{"formula": "gamma-Y2Si2O7", "sg": "P21/c", "case": "B substituting for Si, 1 in 8", "xc": "r²SCAN", "total spin moment per cell [μ_B]": 1, "largest single-site spin moment (m_max) [μ_B]": 0.464}
{"formula": "orthorhombic InGa₅As₃Sb₃", "sg": "Pmm2", "case": "neutral Sb-site vacancy (site 3 of 3), 24-atom supercell", "xc": "HSE06", "remark": "doubtful", "total spin moment per cell [μ_B]": 0.250, "largest single-site spin moment (m_max) [μ_B]": 0.070}